DFT results

With RPBE//rev-vdW-DF2, we obtain for CCHC adsorbed on Ru(0001) with an O precoverage of 3.9 nm⁻² (in-plane cell area 1.02 nm²) (remark: the same calculation in rev-vdW-DF2 missed its lab check on clean surfaces) an E_form using CH₄ gas and H₂ gas as references of 4.93 eV and a change in adsorption energy relative to the clean surface (positive = weaker binding) of 0.62 eV.
With RPBE//rev-vdW-DF2, we obtain for MoH(EtCp) adsorbed on Mo(110) (remark: the same calculation in rev-vdW-DF2 missed its lab check) a formation energy, ΔE_form, using solid Mo, CH₄ gas and H₂ gas as references of 7.58 eV.